## Cu (copper) (Fm-3m), Br_{i} migration, migrating bromine ejects and replaces a lattice copper atom, at the top of the energy profile for 3D diffusion, with 12 Cu around Br and host Cu forced off the regular sites
r2SCAN results
net Bader charge of bromine: -0.45 e
Bader atomic volume of bromine: 17.0 Å3

## amorphous Ga-Zn oxide (Ga:Zn = 1:1), O atom (neighbours Ga at 1.90 Å (which has 4 O), Zn at 1.98 Å (4 O), Zn at 1.99 Å (4 O), Zn at 2.03 Å (4 O)), defect-free, quenched sample 7, 1 eV broadening, energy scale calibrated to ZnO's measured peak
r²SCAN with a full core hole results
remark: such values missed their lab check; a learned potential made the glass
O K-edge onset energy (σ = 0.25 Mb): 532.77 eV
O K-edge XAS centroid (528–548 eV): 538.57 eV
O K-edge NEXAFS peak position (1st of 2): 535.6 eV
O K-edge absorption peak energy (2nd of 2 peaks): 538.3 eV

## 3C-silicon carbide, Si-site Fe, 3C polytype, charge +1, spin 1/2, about D2d symmetry, nucleus: C with 1 Fe at 1.89 Å and 3 Si at 1.91 to 1.92 Å, 1.89 Å from the atom with the most spin, mean of 4 alike
HSE06 results
remark: the ground state is unsure; may be spin-contaminated
smallest-magnitude principal value of the ¹³C hyperfine tensor: -30.1 MHz
middle principal component of the carbon-13 HFC tensor (ordered by magnitude): -33.6 MHz
largest-magnitude principal value of the ¹³C hyperfine tensor: -65.6 MHz
core spin-polarisation contribution to the ¹³C Fermi contact term: 18.2 MHz

## Si(110), with one H on each top Si atom, etch step (*Si)(*SiH)2Si(OH) + OH(g) → (*SiH)2Si(OH)2 + *Si• (OH• breaking the Si-Si back bond), 1.25 nm² cell
r²SCAN+rVV10 results
zero-point contribution to the reaction energy, referenced to the separated reactants and taken to the product: 0.13 eV

## amorphous In-Ga-Zn oxide (In:Ga:Zn = 3:1:1), O atom (neighbours Ga at 1.82 Å (which has 5 O), Zn at 1.95 Å (5 O), In at 2.21 Å (6 O)), defect-free, quenched sample 7, 1 eV broadening, energy scale calibrated to ZnO's measured peak
r²SCAN with half a core hole results
remark: not checked against measurements; a learned potential made the glass
O K-edge absorption cross section at the 1st of 3 peaks: 1.32 Mb
O K-edge XANES peak height (absolute cross section, 2nd of 3 peaks): 0.76 Mb
σ_peak (O K-edge XAS, peak 3 of 3): 0.77 Mb

## Si dangling bond (three Si back-bonds) near the interface of SiO2 on Si0.75Ge0.25(001) coherently strained to Si, 0.8 Å into the Si0.75Ge0.25 from interface 2, total charge 0, reaction: Si-F → bare Si + F in a nearby bond
r²SCAN + transition-state theory with a kT/h prefactor results
remark: one path at one site in one model; the bonds that change differ from those named; a lower spin state wasn't relaxed; not checked against measurements
log10 of the forward rate per second at 125 °C: -18.3
log10 of the forward rate per second at 400 °C: -5.3

## bare Rh(111) surface, ordered monolayer of the thiol C6H6S (R-SH → RS* + ½ H2, R = phenyl), surface density 4.02 molecules per nm², 2 in each cell
r²SCAN+rVV10 on rev-vdW-DF2 geometries results
remark: this kind of calculation missed its lab check; such changes were mostly too negative; a ring has leant over, and binds through its carbons
Φ_coated − Φ_uncoated: -1.85 eV

## an O vacancy with added S near the interface of amorphous La2O3 on amorphous SiO2, 0.5 Å into the amorphous La2O3 from interface 1
r2SCAN results
remark: one site in one model; not checked against measurements
E_bind of S (isolated-atom reference, positive = stable against loss of the atom), same charge +1 with and without the atom: 4.14 eV
E_bind of S (isolated-atom reference, positive = stable against loss of the atom), same charge 0 with and without the atom: 5.40 eV
E_bind of S (isolated-atom reference, positive = stable against loss of the atom), EF at mid-gap of amorphous La2O3: 5.40 eV

## gaseous IrHF3, name: trifluorohydridoiridium
binary-encounter-Bethe (BEB) theory on G0W0 levels//ωB97X-D3(BJ) results
remark: not checked against measurements
maximum total electron-impact ionization cross section: 9.47 Å²
electron energy at the peak of the ionisation cross section: 102 eV

## reaction between neutral C6H18N4 and the [Cu(H2O)4]⁺ cation in water that yields [Cu(C6H18N4)]⁺ and releases 4 H2O, ligand, in any protonation state: triethylenetetramine
DLPNO-CCSD(T)/CBS//B3LYP-D4 plus ωB97M-V/SMD solvation with no outer waters results
remark: the same calculation in ωB97M-V/SMD missed its lab check; the method's mean absolute error on like measurements is 9.5 log units
binding constant expressed as log10 K at 25 °C: 25.7

## β-Si3N4(0001) covered with NH2 (6.0 nm⁻²) and NH (6.0 nm⁻²), band of the rock of NH2 bonded to Si (the higher in wavenumber of 2 such; 3 modes per cell) at the reacting site after the step N-H* + HfI4 → N-HfI3* + HI, cell area 1.5 nm²
r²SCAN+rVV10 results
remark: such values missed their lab check in r2SCAN+rVV10; the product may have lower forms
lowest harmonic frequency in the band: 883 cm^-1
harmonic wavenumber of the highest mode in the band: 896 cm^-1

## hydroxylated wz-ZnO(0001) with 5.6 bridging OH per nm², etch step *Zn + *OH + HF(g) + HF(g) → *Zn-F + HF(g) + H2O(g) (HF turning OH into H2O, with a second HF as the proton's relay), 1.08 nm² surface cell
r²SCAN+rVV10 results
remark: the polar slab has an unscreened field
highest occupied orbital energy of the initial slab on the absolute vacuum scale: -4.21 eV
lowest unoccupied level of the slab relative to the vacuum level before reaction: -2.67 eV
top of the slab's occupied states relative to vacuum at the end of the step, with any evolved gas removed: -4.83 eV
slab LUMO energy vs. vacuum after reaction, with any gas-phase product removed: -3.26 eV